According to r2SCAN+rVV10, rhombohedral CaC6 has a magnetic moment per atom of 0.00 μB/atom. At the diffusion Monte Carlo on cohesion (with LDA's fixed nodes, against r2SCAN) level, NaSc(CO3)2 (R-3, no. 148) shows a DMC correction to the cohesive energy of -0.03 eV/atom.